DFT results

V_O near the a-HfO2/a-Al2O3 interface, d_int = 0.1 Å (in a-Al2O3, from interface #1)
functional: r2SCAN
remark: one site in one model; shallow levels aren't counted; the defect moves or rebonds away from this site; a lower structure may be missing
stable charge with the Fermi level at the VBM of amorphous HfO2: 2 e
stable charge with the Fermi level at the CBM of amorphous HfO2: -1 e